According to the study of a defect (r2SCAN, against HSE06's band edges, with one trapped carrier's self-interaction removed), B on Si's site in CsAlSi4Te10 [I-4] has an impurity formation energy for a Fermi level at the center of the band gap of 0.82 eV.
According to the study of a defect (r2SCAN+rVV10, against HSE06's band edges, with one trapped carrier's self-interaction removed), Se-site As in ZnSeO3 [Pnma] has an impurity formation energy for a Fermi level at the center of the band gap of 0.59 eV.
According to the study of a defect (r2SCAN, against HSE06's band edges, with one trapped carrier's self-interaction removed), Ge on As's site in KAlAs2S5 [P1] has an impurity formation energy for a Fermi level at the center of the band gap of 1.09 eV.
According to the study of a defect (r2SCAN, against HSE06's band edges), Mg-site Na in Mg17AlTe18 (magnesium aluminum telluride) [P2/m] has an impurity formation energy for a Fermi level at the center of the band gap of -0.18 eV.
At the the study of a defect (r2SCAN+rVV10, against HSE06's band edges) level, Be-site Li in BePtBr6 (beryllium platinum bromide) [P1] shows an impurity formation energy for a Fermi level at the center of the band gap of 0.68 eV.
According to the study of a defect (r2SCAN, against HSE06's band edges, with one trapped carrier's self-interaction removed), P-site Si in SrCaGaPN4 [I-4] has an impurity formation energy for a Fermi level at the center of the band gap of 0.35 eV.
At the the study of a defect (r2SCAN, against HSE06's band edges) level, Na on Cd's site in PbCd3Si2O9 [P21/c] shows an impurity formation energy for a Fermi level at the center of the band gap of 0.83 eV.
According to the study of a defect (r2SCAN, against HSE06's band edges, with one trapped carrier's self-interaction removed), Sb on Te's site in Rb3TlCu2Nb2O2Te6 [P21] has an impurity formation energy for a Fermi level at the center of the band gap of 1.35 eV.